DFT results

At the r2SCAN level, Nb6MoW2Pt3 in Immm (remark: doubtful: the cell and its end members may not have kept one structure) shows a mixing energy relative to Nb2MoPt and Nb2WPt in the Fm-3m structure of -2.128 meV atom⁻¹.